With B2GP-PLYP-D3(BJ)//ωB97X-D3(BJ), we obtain for the gas-phase dissociative ionization e⁻ + Ru(CO)3(thf) → Ru(CO)3⁺ + THF + 2 e⁻ (thf: tetrahydrofuran) (remark: not checked against measurements) a thermodynamic threshold (T = 0 K) of 9.24 eV. Calculations on the gas-phase dissociative ionization e⁻ + Mn(CO)5 → Mn(CO)4⁺ + CO + 2 e⁻ with ωB97M-V//ωB97X-D3(BJ) (remark: not checked against measurements; far from the other functionals; a ground state's spin is unsure) yield a thermodynamic threshold (T = 0 K) of 8.18 eV. With r2SCAN-D4//ωB97X-D3(BJ), we obtain for the gas-phase ion-pair formation e⁻ + ZnEt(OMe) → Zn(OMe)⁻ + C2H5⁺ + e⁻ (remark: not checked against measurements) a thermodynamic threshold (T = 0 K) of 9.40 eV. Calculations on the gas-phase dissociative ionization e⁻ + CoF(NH2) → CoF⁺ + NH2 + 2 e⁻ with PBE0-D3(BJ)//ωB97X-D3(BJ) (remark: not checked against measurements) yield a thermodynamic threshold (T = 0 K) of 12.16 eV. Calculations on the gas-phase ion-pair formation e⁻ + AcOEt → OAc⁻ + C2H5⁺ + e⁻ (parent molecule: ethyl acetate) with CCSD(T)//ωB97X-D3(BJ) (remark: not checked against measurements) yield a thermodynamic threshold (T = 0 K) of 8.66 eV. With B2GP-PLYP-D3(BJ)//ωB97X-D3(BJ), we obtain for the gas-phase ion-pair formation e⁻ + IrCp(CNMe) → Ir(CNMe)⁺ + Cp⁻ + e⁻ (CNMe: methyl isocyanide) (remark: not checked against measurements; a ground state's spin is unsure) a thermodynamic threshold (T = 0 K) of 8.85 eV. With PBE0-D3(BJ)//ωB97X-D3(BJ), we obtain for the gas-phase ion-pair formation e⁻ + Si(NEt2)(OMe)3 → Si(OMe)3⁻ + NEt2⁺ (rearranged) + e⁻ (remark: not checked against measurements) a thermodynamic threshold (T = 0 K) of 7.99 eV. With ωB97M-V//ωB97X-D3(BJ), we obtain for the gas-phase dissociative electron attachment e⁻ + Si(OH)(OEt) → Si(OEt) + OH⁻ (remark: not checked against measurements) a thermodynamic threshold (T = 0 K) of 3.67 eV. Calculations on the gas-phase dissociative electron attachment e⁻ + NMe3 → CH2NMe2 + H⁻ (parent molecule: trimethylamine) with B2GP-PLYP-D3(BJ)//ωB97X-D3(BJ) (remark: not checked against measurements) yield a thermodynamic threshold (T = 0 K) of 3.29 eV. With ωB97M-V//ωB97X-D3(BJ), we obtain for the dissociative (e,2e) reaction of gas-phase BiBr2 leading to neutral BiBr and the Br⁺ ion (remark: not checked against measurements) a thermodynamic threshold (T = 0 K) of 13.90 eV. Calculations on the gas-phase dissociative ionization e⁻ + RuOBr → RuO⁺ + Br + 2 e⁻ with ωB97M-V//ωB97X-D3(BJ) (remark: not checked against measurements; a ground state's spin is unsure) yield a thermodynamic threshold (T = 0 K) of 11.38 eV. Calculations on the fragmentation of an isolated FeBr(CO) molecule into FeBr⁻ and CO upon electron attachment with CCSD(T)//ωB97X-D3(BJ) (remark: not checked against measurements) yield a thermodynamic threshold (T = 0 K) of -0.09 eV. With ωB97M-V//ωB97X-D3(BJ), we obtain for dissociative electron attachment to gas-phase Se(CF3) giving Se⁻ + CF3 (remark: not checked against measurements) a thermodynamic threshold (T = 0 K) of 0.69 eV. Calculations on the dissociative attachment process e + FSO3H → H + OSFO2⁻ in the gas phase (parent molecule: fluorosulfonic acid) with PBE0-D3(BJ)//ωB97X-D3(BJ) (remark: not checked against measurements) yield a thermodynamic threshold (T = 0 K) of -0.54 eV. With CCSD(T)//ωB97X-D3(BJ), we obtain for the gas-phase dissociative ionization e⁻ + SbMe2(NCO) → SbMe2 + NCO⁺ + 2 e⁻ (remark: not checked against measurements) a thermodynamic threshold (T = 0 K) of 15.24 eV. Calculations on the gas-phase DI channel e⁻ + MoHF2 → 2e⁻ + MoHF⁺ + F with r2SCAN-D4//ωB97X-D3(BJ) (remark: not checked against measurements) yield a thermodynamic threshold (T = 0 K) of 14.07 eV.